DFT results

Q: What does PBEsol on HSE06 geometries give for a defect pair of Zr on the Hf site and Sr on the Hf site in monoclinic HfO<sub>2</sub> (charge -1, spin 1/2, about C1 symmetry, nucleus: O with 2 Hf at 2.03 to 2.10 Å, 1 O at 2.09 Å and 1 Sr at 2.37 Å, with the most spin)?
A: The ¹⁷O Fermi contact term is -35.2 MHz, the A<sub>dip</sub>(¹⁷O) (A∥ = A<sub>iso</sub> + 2A_dip) is -76.4 MHz, the electric quadrupole interaction constant eQV_zz/h of O-17 is -7.27 MHz and the integrated spin magnetization in the atom's Voronoi volume is 0.483 electrons.

Task: estimate the r2SCAN on HSE06 geometries result for a defect pair of Ge on the Zr site and Ge on the Zr site in monoclinic ZrO<sub>2</sub> [P2<sub>1</sub>/c, no. 14] (charge +1, spin 1/2, about Ci symmetry, nucleus: O with 1 Ge at 1.85 Å and 2 Zr at 2.26 to 2.73 Å, with the most spin, mean of 2 alike) (remark: in a test radical the isotropic part was over 25% off the all-electron value).
Answer: ¹⁷O Fermi contact term -110 MHz and A<sub>dip</sub>(¹⁷O) (A∥ = A<sub>iso</sub> + 2A_dip) -76.1 MHz

Q: What does DD-PBE0 on HSE06 geometries give for a defect pair of an Al vacancy defect and Ga on the Al site in alpha-Al<sub>2</sub>O<sub>3</sub> (charge 0, spin 3/2, about C1 symmetry, nucleus: O with 2 Al at 1.87 to 1.93 Å and 1 Ga at 2.03 Å, with the most spin) (remark: a state with opposed spins is lower; the ground state is unsure)?
A: The ¹⁷O Fermi contact term is -18.0 MHz, the A<sub>dip</sub>(¹⁷O) (A∥ = A<sub>iso</sub> + 2A_dip) is -42.3 MHz, the electric quadrupole interaction constant eQV_zz/h of O-17 is -14.0 MHz and the integrated spin magnetization in the atom's Voronoi volume is 0.825 electrons.